At the HSE06 on r2SCAN geometries level, a Ga atom (bonded to 4 O; 2.73 Å from the defect) at an O vacancy with one H 3.9 Å away (charge +1; as H on metal; the missing O was bonded to 3 Ga; the metals nearest to the vacant site are Ga at 1.8 Å, Ga at 2.1 Å, Ga at 2.4 Å, Ga at 2.9 Å and Ga at 3.2 Å) in amorphous GaZnO_x (Ga/Zn = 5/1) (remark: such values missed their lab check; a learned potential made the glass; the sign means little, as η is near 1) shows a gallium-71 quadrupolar coupling C_Q of -13.8 MHz.
At the HSE06 on r2SCAN geometries level, a Ga atom (neighbours O at 1.83, 1.85 and 1.94 Å; H at 1.58 Å; nearest metal Ga at 2.95 Å; 1.58 Å from the defect) at interstitial H (charge -1; as H on metal; nearest metals Ga at 1.6 Å, Zn at 2.1 Å, Zn at 2.8 Å, Ga at 2.9 Å and Zn at 3.5 Å) in amorphous GaZnO_x (Ga/Zn = 2/1) (remark: such values missed their lab check; a learned potential made the glass; usually not the lowest form at this charge; includes a lasting rearrangement of the glass; the sign means little, as η is near 1) shows a gallium-71 quadrupolar coupling C_Q of 15.6 MHz and a η (EFG) of 0.99.
According to LAK on r2SCAN geometries, a Ga atom (neighbours O at 1.79, 1.83 and 1.87 Å; H at 1.64 Å; nearest metal Ga at 3.04 Å; 1.64 Å from the defect) at an O vacancy holding one H (charge +1; as H on metal; the missing O was bonded to 1 In and 2 Ga; nearest metals Ga at 1.7 Å, Ga at 1.8 Å, In at 2.6 Å, Ga at 3.3 Å and In at 3.7 Å) in amorphous InGaO_x (In/Ga = 1/5) (remark: such values missed their lab check; a learned potential made the glass; the sign means little, as η is near 1) has a gallium-71 quadrupolar coupling C_Q of -11.5 MHz and a η (EFG) of 0.97.
At the HSE06 on r2SCAN geometries level, a Ga atom (bonded to 4 O; 2.95 Å from the defect) at an O vacancy (charge 0; the missing O was bonded to 3 In and 1 Ga; nearest metals In at 1.7 Å, Ga at 2.1 Å, In at 2.3 Å, In at 2.4 Å and Ga at 3.0 Å) in amorphous InGaO_x (In/Ga = 1/2) (remark: such values missed their lab check; a learned potential made the glass) shows a gallium-71 quadrupolar coupling C_Q of 26.3 MHz.
At the HSE06 on r2SCAN geometries level, a Ga atom (bonded to 4 O at 1.84 to 1.87 Å) (the lower in coupling of 2 such) in amorphous GaZnO_x (Ga/Zn = 1/1) (defect-free, melt-quenched sample 6) (remark: such values missed their lab check; a learned potential made the glass) shows a gallium-71 quadrupolar coupling C_Q of -11.9 MHz.